| Formula | Symmetry | System | Theory | Result |
|---|---|---|---|---|
| rhombohedral RbSc3O5 | No. 155 | - | DFT-r2SCAN | weighted surface energy of the Wulff shape 0.78 J/m^2; largest {hkl} Wulff area fraction 55 %; equilibrium morphology flatness 2.41; elongation of the equilibrium crystal shape 1; sphericity of the equilibrium crystal shape 0.80; energy of formation of a 5 nm nanocrystal -3.309 eV/atom |
| triclinic Li11AuMo6O24 | No. 1 | - | DFT-HSE06 | enthalpy of formation -2.07 eV/atom |
| monoclinic Bi5CuMo4O20 | No. 15 | - | DFT-r2SCAN | magnetic moment 0.00 Bohr magnetons per atom |
| NaLiTlMgSbSe4 | R3m | (10-17) surface | r²SCAN+rVV10 | γ_surf 0.38 J/m^2 |